{"formula": "trigonal GaGeY", "sg": "P3m1, No. 156", "xc": "r2SCAN", "number of 4s electrons per germanium atom in filled states": 1.2, "barycentre of the filled part of the Ge 4s band referenced to the Fermi energy [eV]": -9.70, "number of 4p electrons per germanium atom in filled states": 2.9, "barycentre of the filled part of the Ge 4p band referenced to the Fermi energy [eV]": -3.83}
{"formula": "hexagonal GaLaNi4", "sg": "P-6m2, No. 187", "xc": "r2SCAN", "compression modulus [GPa]": 138}
{"formula": "monoclinic AtFeNa2O6", "sg": "P2_1/c, No. 14", "xc": "r2SCAN+U shifted to the HSE06 gap", "calculated onset–gap separation (E_onset − E_gap) [eV]": 0.43, "photon energy at which the direct absorption coefficient reaches 10 μm⁻¹ [eV]": 2.12, "coefficient of direct absorption for 589 nm light [per μm]": 9.1, "ideal solar cell efficiency for a 0.5 μm thick absorber with direct absorption only [%]": 20.7}
{"formula": "PdGe", "sg": "P63/mmc", "xc": "r2SCAN", "palladium electric field gradient (V_zz) [×10²¹ V/m²]": -7.08, "EFG asymmetry (Pd)": 0.00, "absolute value of the nuclear quadrupole coupling constant of palladium [MHz]": 113, "highest-frequency Pd NQR line [MHz]": 33.9, "germanium electric field gradient (V_zz) [×10²¹ V/m²]": -0.32, "EFG asymmetry (Ge)": 0.00}
{"formula": "rhombohedral GaK4O8Sc3", "sg": "R-3m, No. 166", "xc": "r2SCAN shifted to the HSE06 gap", "photon energy at which the direct absorption coefficient reaches 1 μm⁻¹ [eV]": 5.04, "calculated onset–gap separation (E_onset − E_gap) [eV]": 0.07, "photon energy at which the direct absorption coefficient reaches 10 μm⁻¹ [eV]": 5.96, "coefficient of direct absorption for 589 nm light [per μm]": 0.00, "ideal solar cell efficiency for a 0.5 μm thick absorber with direct absorption only [%]": 0.0}
{"formula": "rhombohedral ordered Rb0.5Li0.5HgCl3", "sg": "R-3, No. 148", "xc": "r2SCAN+rVV10 shifted to the HSE06 gap", "ordinary-ray index of refraction at a wavelength of 589 nm": 1.82, "real part of the refractive index for E ∥ c at 589 nm": 1.78}
{"formula": "MgAu4Ge", "sg": "C2/c", "xc": "r2SCAN", "calculated energy gap including spin-orbit interaction [eV]": 0.00}
{"formula": "triclinic Cl2Re3S4Tl", "sg": "P-1, No. 2", "xc": "r2SCAN+rVV10", "calculated direct gap E_g^dir [eV]": 2.03, "calculated energy gap including spin-orbit interaction [eV]": 1.83}
{"formula": "SrAgAuGa2", "sg": "Imm2", "xc": "r2SCAN", "optical reflectivity R at 450 nm [%]": 67, "optical reflectivity R at 550 nm [%]": 67, "optical reflectivity R at 633 nm [%]": 66, "optical reflectivity R at 650 nm [%]": 65}
{"formula": "Zr2MnZn", "sg": "P4/mmm", "xc": "r2SCAN", "nearest-neighbour bond length d(Zr–Mn) [angstrom]": 2.89, "nearest-neighbour bond length d(Zr–Zn) [angstrom]": 2.90}
{"formula": "tetragonal LaNiPdSbSn", "sg": "P4/nmm, No. 129", "xc": "r2SCAN", "g(E_F) [per eV per atom]": 0.40}
{"formula": "Ba4PtSeBr2", "sg": "P2/m", "xc": "r2SCAN+rVV10", "nearest-neighbour bond length d(Ba–Pt) [angstrom]": 3.09, "nearest-neighbour bond length d(Ba–Se) [angstrom]": 3.23, "nearest-neighbour bond length d(Ba–Br) [angstrom]": 3.39}